PBEsol predicts that K₂AsOF₅ (#107) has a single-crystal elastic constant C44 of 9.03 GPa, an ω_max(Γ) of the simulation cell of 846.2 cm-1, a Poisson's ratio (Voigt–Reuss–Hill average) of 0.296, a polycrystalline P-wave velocity of 3.166 km s⁻¹, a transverse acoustic velocity vT in polycrystalline form of 1.703 km s⁻¹ and a Debye temperature from elastic wave velocities of 226.2 K.

PBEsol predicts that gallium aluminum nitride (Ga₂AlN₃) (#44) (+2% biaxial strain in the (001) plane) has a volume per atom of 11.3 Å³ per atom.